{"compound": "GaAl2B2P5", "space_group": "R3m, rhombohedral", "system": "in the unit cell of GaAl2B2As5", "method": "DFT-r2SCAN", "mean distance to the nearest neighbour [Å]": 2.215, "mean distance from the P site to its first shell of neighbours [Å]": 2.312}
{"compound": "K2CaSn2S4", "space_group": "C2/m", "method": "AM05", "energy of formation [eV/atom]": -1.17}